trigonal SrLaPt2As2 (P-3m1) was studied in DFT (r2SCAN), where its resistivity rise at 300 K equals 0.35 % per K, its resistivity at 77 K equals 4.7 μΩ cm, its resistivity of 8nm wire along best of three axes at 300 K equals 30 μΩ cm, its current weighted mean free path at 300 K equals 13 nm, its Drude lifetime at 300 K equals 15 fs and its electronic thermal conductivity by Wiedemann Franz at 300 K equals 30 W/(m K).

CdI2-type PdTe2 was studied in DFT (r2SCAN), where its resistivity rise at 300 K equals 0.34 % per K, its resistivity at 77 K equals 4.8 μΩ cm, its resistivity of 8nm wire along best of three axes at 300 K equals 40 μΩ cm, its current weighted mean free path at 300 K equals 6.9 nm, its Drude lifetime at 300 K equals 7.3 fs and its electronic thermal conductivity by Wiedemann Franz at 300 K equals 31 W/(m K).

RhPdGe2 (Pmc21) was studied in DFT (r2SCAN), where its resistivity rise at 300 K equals 0.35 % per K, its resistivity at 77 K equals 8.4 μΩ cm, its resistivity of 8nm wire along best of three axes at 300 K equals 38 μΩ cm, its current weighted mean free path at 300 K equals 5.5 nm, its Drude lifetime at 300 K equals 8.2 fs and its electronic thermal conductivity by Wiedemann Franz at 300 K equals 16 W/(m K).

Within DFT (r2SCAN), tetragonal Y3ZrRh4 (P4/mmm) is found to have a resistivity rise at 300 K of 0.35 % per K, a resistivity at 77 K of 3.0 μΩ cm, a resistivity of 8nm wire along best of three axes at 300 K of 20 μΩ cm, a current weighted mean free path at 300 K of 12 nm, a Drude lifetime at 300 K of 19 fs and an electronic thermal conductivity by Wiedemann Franz at 300 K of 48 W/(m K).

Within DFT (r2SCAN), cubic MgTaRuRh (F-43m) is found to have a resistivity rise at 300 K of 0.37 % per K, a resistivity at 77 K of 1.9 μΩ cm, a resistivity of 8nm wire along best of three axes at 300 K of 84 μΩ cm, a current weighted mean free path at 300 K of 60 nm, a Drude lifetime at 300 K of 120 fs and an electronic thermal conductivity by Wiedemann Franz at 300 K of 50 W/(m K).

YPdAuSi2 (I-4m2) was studied in PBEsol + spin-orbit coupling, where its resistivity rise at 300 K equals 0.37 % per K, its resistivity at 77 K equals 2.2 μΩ cm, its resistivity of 8nm wire along best of three axes at 300 K equals 19 μΩ cm, its current weighted mean free path at 300 K equals 11 nm, its Drude lifetime at 300 K equals 13 fs and its electronic thermal conductivity by Wiedemann Franz at 300 K equals 56 W/(m K).

Within DFT (r2SCAN), cubic TiW3 (Fm-3m) is found to have a resistivity rise at 300 K of 0.38 % per K, a resistivity at 77 K of 0.97 μΩ cm, a resistivity of 8nm wire along best of three axes at 300 K of 16 μΩ cm, a current weighted mean free path at 300 K of 9.4 nm, a Drude lifetime at 300 K of 12 fs and an electronic thermal conductivity by Wiedemann Franz at 300 K of 97 W/(m K).

Nb2SnC MAX phase (P63/mmc) was studied in DFT (r2SCAN), where its resistivity rise at 300 K equals 0.40 % per K, its resistivity at 77 K equals 2.3 μΩ cm, its resistivity of 8nm wire along best of three axes at 300 K equals 24 μΩ cm, its current weighted mean free path at 300 K equals 6.9 nm, its Drude lifetime at 300 K equals 9.2 fs and its electronic thermal conductivity by Wiedemann Franz at 300 K equals 42 W/(m K).

Within PBEsol + spin-orbit coupling, Ag2Au3 (I4/mmm) is found to have a resistivity rise at 300 K of 0.34 % per K, a resistivity at 77 K of 0.63 μΩ cm, a resistivity of 8nm wire along best of three axes at 300 K of 14 μΩ cm, a current weighted mean free path at 300 K of 35 nm, a Drude lifetime at 300 K of 27 fs and an electronic thermal conductivity by Wiedemann Franz at 300 K of 240 W/(m K).

Within DFT (r2SCAN), tetragonal Sc2Rh5SiB2 (P4/mbm) is found to have a resistivity rise at 300 K of 0.37 % per K, a resistivity at 77 K of 4.5 μΩ cm, a resistivity of 8nm wire along best of three axes at 300 K of 16 μΩ cm, a current weighted mean free path at 300 K of 10 nm, a Drude lifetime at 300 K of 17 fs and an electronic thermal conductivity by Wiedemann Franz at 300 K of 27 W/(m K).

L12 ScIn3 was studied in DFT (r2SCAN), where its resistivity rise at 300 K equals 0.35 % per K, its resistivity at 77 K equals 2.8 μΩ cm, its resistivity of 8nm wire along best of three axes at 300 K equals 31 μΩ cm, its current weighted mean free path at 300 K equals 8.4 nm, its Drude lifetime at 300 K equals 8.2 fs and its electronic thermal conductivity by Wiedemann Franz at 300 K equals 48 W/(m K).

Within DFT (r2SCAN), Sr2PdAu3Al4 (P-4m2) is found to have a resistivity rise at 300 K of 0.36 % per K, a resistivity at 77 K of 4.9 μΩ cm, a resistivity of 8nm wire along best of three axes at 300 K of 34 μΩ cm, a current weighted mean free path at 300 K of 6.1 nm, a Drude lifetime at 300 K of 8.4 fs and an electronic thermal conductivity by Wiedemann Franz at 300 K of 29 W/(m K).

Within DFT (r2SCAN), orthorhombic YRhSi (Pnma) is found to have a resistivity rise at 300 K of 0.37 % per K, a resistivity at 77 K of 8.0 μΩ cm, a resistivity of 8nm wire along best of three axes at 300 K of 48 μΩ cm, a current weighted mean free path at 300 K of 4.9 nm, a Drude lifetime at 300 K of 11 fs and an electronic thermal conductivity by Wiedemann Franz at 300 K of 14 W/(m K).

C40 TaSi2 (P6_222) was studied in DFT (r2SCAN), where its resistivity rise at 300 K equals 0.40 % per K, its resistivity at 77 K equals 3.3 μΩ cm, its resistivity of 8nm wire along best of three axes at 300 K equals 33 μΩ cm, its current weighted mean free path at 300 K equals 8.7 nm, its Drude lifetime at 300 K equals 12 fs and its electronic thermal conductivity by Wiedemann Franz at 300 K equals 25 W/(m K).

Within DFT (r2SCAN), orthorhombic Zr3AlN (Cmcm) is found to have a resistivity rise at 300 K of 0.39 % per K, a resistivity at 77 K of 3.8 μΩ cm, a resistivity of 8nm wire along best of three axes at 300 K of 22 μΩ cm, a current weighted mean free path at 300 K of 5.1 nm, a Drude lifetime at 300 K of 11 fs and an electronic thermal conductivity by Wiedemann Franz at 300 K of 23 W/(m K).

tetragonal Zr2PdCu3In2 (P-4m2) was studied in DFT (r2SCAN), where its resistivity rise at 300 K equals 0.35 % per K, its resistivity at 77 K equals 3.7 μΩ cm, its resistivity of 8nm wire along best of three axes at 300 K equals 33 μΩ cm, its current weighted mean free path at 300 K equals 11 nm, its Drude lifetime at 300 K equals 16 fs and its electronic thermal conductivity by Wiedemann Franz at 300 K equals 38 W/(m K).

tetragonal Cu4Ge (I4/m) was studied in DFT (r2SCAN), where its resistivity rise at 300 K equals 0.36 % per K, its resistivity at 77 K equals 1.1 μΩ cm, its resistivity of 8nm wire along best of three axes at 300 K equals 18 μΩ cm, its current weighted mean free path at 300 K equals 15 nm, its Drude lifetime at 300 K equals 14 fs and its electronic thermal conductivity by Wiedemann Franz at 300 K equals 110 W/(m K).

Within DFT (r2SCAN), trigonal YScPt2Ga2 (P-3m1) is found to have a resistivity rise at 300 K of 0.35 % per K, a resistivity at 77 K of 6.3 μΩ cm, a resistivity of 8nm wire along best of three axes at 300 K of 35 μΩ cm, a current weighted mean free path at 300 K of 4.9 nm, a Drude lifetime at 300 K of 6.4 fs and an electronic thermal conductivity by Wiedemann Franz at 300 K of 24 W/(m K).

Within PBEsol + spin-orbit coupling, hexagonal Au2InGa2 (P6_3/mmc) is found to have a resistivity rise at 300 K of 0.35 % per K, a resistivity at 77 K of 2.8 μΩ cm, a resistivity of 8nm wire along best of three axes at 300 K of 22 μΩ cm, a current weighted mean free path at 300 K of 9.7 nm, a Drude lifetime at 300 K of 9.5 fs and an electronic thermal conductivity by Wiedemann Franz at 300 K of 53 W/(m K).

Within DFT (r2SCAN), tetragonal NdRhSi3 (I4mm) is found to have a resistivity rise at 300 K of 0.38 % per K, a resistivity at 77 K of 3.8 μΩ cm, a resistivity of 8nm wire along best of three axes at 300 K of 45 μΩ cm, a current weighted mean free path at 300 K of 6.5 nm, a Drude lifetime at 300 K of 8.7 fs and an electronic thermal conductivity by Wiedemann Franz at 300 K of 25 W/(m K).

ZrRh4Zn2Al (P4/mmm) was studied in DFT (r2SCAN), where its resistivity rise at 300 K equals 0.37 % per K, its resistivity at 77 K equals 1.3 μΩ cm, its resistivity of 8nm wire along best of three axes at 300 K equals 17 μΩ cm, its current weighted mean free path at 300 K equals 26 nm, its Drude lifetime at 300 K equals 35 fs and its electronic thermal conductivity by Wiedemann Franz at 300 K equals 84 W/(m K).

milotaite (PdSbSe) was studied in DFT (r2SCAN), where its resistivity rise at 300 K equals 0.35 % per K, its resistivity at 77 K equals 8.0 μΩ cm, its resistivity of 8nm wire along best of three axes at 300 K equals 95 μΩ cm, its current weighted mean free path at 300 K equals 9.1 nm, its Drude lifetime at 300 K equals 13 fs and its electronic thermal conductivity by Wiedemann Franz at 300 K equals 16 W/(m K).

Within DFT (r2SCAN), orthorhombic BaIn2 (Imma) is found to have a resistivity rise at 300 K of 0.34 % per K, a resistivity at 77 K of 9.5 μΩ cm, a resistivity of 8nm wire along best of three axes at 300 K of 64 μΩ cm, a current weighted mean free path at 300 K of 14 nm, a Drude lifetime at 300 K of 23 fs and an electronic thermal conductivity by Wiedemann Franz at 300 K of 16 W/(m K).

tetragonal TaW3 (P4/mmm) was studied in PBEsol + spin-orbit coupling, where its resistivity rise at 300 K equals 0.37 % per K, its resistivity at 77 K equals 0.61 μΩ cm, its resistivity of 8nm wire along best of three axes at 300 K equals 19 μΩ cm, its current weighted mean free path at 300 K equals 26 nm, its Drude lifetime at 300 K equals 25 fs and its electronic thermal conductivity by Wiedemann Franz at 300 K equals 160 W/(m K).

La3S4 (I-43d) was studied in DFT (r2SCAN), where its resistivity rise at 300 K equals 0.35 % per K, its resistivity at 77 K equals 67 μΩ cm, its resistivity of 8nm wire along best of three axes at 300 K equals 380 μΩ cm, its current weighted mean free path at 300 K equals 0.82 nm, its Drude lifetime at 300 K equals 3.1 fs and its electronic thermal conductivity by Wiedemann Franz at 300 K equals 2.1 W/(m K).

Within DFT (r2SCAN), cubic DyAl2 (Fd-3m) is found to have a resistivity rise at 300 K of 0.38 % per K, a resistivity at 77 K of 5.2 μΩ cm, a resistivity of 8nm wire along best of three axes at 300 K of 62 μΩ cm, a current weighted mean free path at 300 K of 5.8 nm, a Drude lifetime at 300 K of 9.5 fs and an electronic thermal conductivity by Wiedemann Franz at 300 K of 19 W/(m K).

Within DFT (r2SCAN), tetragonal CaIrGe3 (I4mm) is found to have a resistivity rise at 300 K of 0.35 % per K, a resistivity at 77 K of 5.7 μΩ cm, a resistivity of 8nm wire along best of three axes at 300 K of 36 μΩ cm, a current weighted mean free path at 300 K of 6.9 nm, a Drude lifetime at 300 K of 8.8 fs and an electronic thermal conductivity by Wiedemann Franz at 300 K of 23 W/(m K).

Within PBEsol + spin-orbit coupling, L12 Pt3Zn is found to have a resistivity rise at 300 K of 0.35 % per K, a resistivity at 77 K of 4.9 μΩ cm, a resistivity of 8nm wire along best of three axes at 300 K of 34 μΩ cm, a current weighted mean free path at 300 K of 3.5 nm, a Drude lifetime at 300 K of 7.2 fs and an electronic thermal conductivity by Wiedemann Franz at 300 K of 29 W/(m K).

hexagonal Pt2SnSi2 (P6_3/mmc) was studied in DFT (r2SCAN), where its resistivity rise at 300 K equals 0.36 % per K, its resistivity at 77 K equals 2.2 μΩ cm, its resistivity of 8nm wire along best of three axes at 300 K equals 23 μΩ cm, its current weighted mean free path at 300 K equals 11 nm, its Drude lifetime at 300 K equals 11 fs and its electronic thermal conductivity by Wiedemann Franz at 300 K equals 59 W/(m K).

tetragonal YNiC (P4_2/mmc) was studied in DFT (r2SCAN), where its resistivity rise at 300 K equals 0.42 % per K, its resistivity at 77 K equals 1.0 μΩ cm, its resistivity of 8nm wire along best of three axes at 300 K equals 12 μΩ cm, its current weighted mean free path at 300 K equals 20 nm, its Drude lifetime at 300 K equals 41 fs and its electronic thermal conductivity by Wiedemann Franz at 300 K equals 82 W/(m K).

Within DFT (r2SCAN), CrB-type CaSi is found to have a resistivity rise at 300 K of 0.39 % per K, a resistivity at 77 K of 3.8 μΩ cm, a resistivity of 8nm wire along best of three axes at 300 K of 42 μΩ cm, a current weighted mean free path at 300 K of 9.4 nm, a Drude lifetime at 300 K of 18 fs and an electronic thermal conductivity by Wiedemann Franz at 300 K of 20 W/(m K).

Within DFT (r2SCAN), hexagonal Zr2CSb (P6_3/mmc) is found to have a resistivity rise at 300 K of 0.38 % per K, a resistivity at 77 K of 4.1 μΩ cm, a resistivity of 8nm wire along best of three axes at 300 K of 38 μΩ cm, a current weighted mean free path at 300 K of 5.0 nm, a Drude lifetime at 300 K of 7.6 fs and an electronic thermal conductivity by Wiedemann Franz at 300 K of 27 W/(m K).